First-principles data

TiVO4 (space group Pnc2, #30), neutral vanadium vacancy, 24-atom cell, from the pure elements by vdW-DF2 (remark: doubtful: it includes the strain energy of another functional's geometry) => formation enthalpy 7.2 eV
CaAu2GaAl (space group P4/nmm, #129), neutral Au vacancy (4-fold site), 30-atom cell, from the pure elements by SevenNet-0 (machine-learned potential) => formation enthalpy 0.8 eV
Ti3N (space group P6_322, #182), neutral Ti vacancy, 24-atom cell, N-rich by PET-OMAD-S (machine-learned potential) => formation enthalpy 1.9 eV
Sn2S3, neutral S vacancy (4-fold site) in a sheet, 30-atom cell, S-rich by TPSS (remark: doubtful: it includes the strain energy of another functional's geometry) => formation enthalpy 1.7 eV
Al8PAs5Sb2 (space group Cm), neutral Sb vacancy (site 1 of 2), 48-atom cell, from the pure elements by r2SCAN+D3(BJ) (remark: doubtful: it includes the strain energy of another functional's geometry) => formation enthalpy 3.1 eV
Ta4B3Sn (space group P6_3/mmc, #194), neutral Ta vacancy (6-fold site), 48-atom cell, from the pure elements by DFT (r2SCAN) => formation enthalpy 7.5 eV
Zr3Nb2Ge3 (space group P6_3/mcm, #193), neutral Ge vacancy, 32-atom cell, from the pure elements by DFT (r2SCAN) => formation enthalpy 3.9 eV
MgRhSi2 (space group Cmcm), neutral Si vacancy, 32-atom cell, from the pure elements by DFT (r2SCAN) => formation enthalpy 1.3 eV
Y3RhSi3 (space group P-1, #2), neutral Y vacancy (16-fold site), 28-atom cell, from the pure elements by DFT (PBEsol) => formation enthalpy 3.9 eV
Nb6RhAu (space group Pm-3), neutral Nb-on-Rh antisite, 32-atom cell, from the pure elements by DFT (r2SCAN) => formation enthalpy 0.9 eV
ScPd2AgGa2 (space group P-3m1, #164), neutral antisite Pd on the Ag sublattice, 36-atom cell, from the pure elements by rev-vdW-DF2 (remark: doubtful: it includes the strain energy of another functional's geometry) => formation enthalpy -1.1 eV
Ca2Pt4GaSn3 (space group P-4m2, #115), neutral native Ca interstitial, 30-atom cell, from the pure elements by hybrid DFT (HSE06) (remark: doubtful: it includes the strain energy of another functional's geometry) => formation enthalpy 1.4 eV
Ti5Se8 (space group C2/m, #12), neutral interstitial B atom, 26-atom cell, Se-rich by DFT (r2SCAN) => formation enthalpy 2.5 eV
Cd6HgTe7 (space group R3m, #160), neutral antisite Te on the Cd sublattice (site 5 of 6), 42-atom cell, from the pure elements by hybrid DFT (HSE06) => formation enthalpy 2.6 eV
Ca2InGa3Al4 (space group P-4m2, #115), neutral antisite Al on the Ga sublattice (4-fold site), 40-atom cell, from the pure elements by DFT-LDA (remark: doubtful: it includes the strain energy of another functional's geometry) => formation enthalpy 0.2 eV
RbCuCl3 (space group I4/mmm), neutral Cl vacancy (6-fold site), 40-atom cell, from the pure elements by r2SCAN+D4 => formation enthalpy 1.0 eV
Sn2PtS2Se4 (space group P3m1, #156), neutral Se vacancy (site 4 of 4), 36-atom cell, from the pure elements by r2SCAN+rVV10 => formation enthalpy 1.6 eV
TiMoSeTe3 (space group P-1), neutral Cu interstitial, 24-atom cell, from the pure elements by hybrid DFT (HSE06) (remark: doubtful: it includes the strain energy of another functional's geometry) => formation enthalpy -0.1 eV
Sc6PtSe2 (space group P-62m, #189), neutral Sc vacancy (11-fold site), 27-atom cell, from the pure elements by DFT (r2SCAN) => formation enthalpy 1.0 eV
NbGeTe4, neutral Ge vacancy in a sheet, 36-atom cell, from the pure elements by DFT (PBEsol) => formation enthalpy 0.7 eV
Nb2WMoSe8 (space group P-6m2, #187), neutral antisite W on the Se sublattice (site 3 of 4), 36-atom cell, from the pure elements by r2SCAN+D3(BJ)-ATM (remark: doubtful: it includes the strain energy of another functional's geometry) => formation enthalpy 4.9 eV
NiAgAl3 (space group R3m, #160), neutral Ni vacancy, 35-atom cell, from the pure elements by hybrid DFT (HSE06) (remark: doubtful: it includes the strain energy of another functional's geometry) => formation enthalpy 0.9 eV
Ni3Ag3Sn2 (space group Pmm2, #25), neutral Sn vacancy (site 2 of 2), 32-atom cell, from the pure elements by DFT-LDA (remark: doubtful: it includes the strain energy of another functional's geometry) => formation enthalpy 2.5 eV
KCdSbCl6 (space group P312, #149), neutral native K interstitial, 27-atom cell, from the pure elements by DFT (r2SCAN) (remark: doubtful: two programs disagree under PBEsol) => formation enthalpy -1.1 eV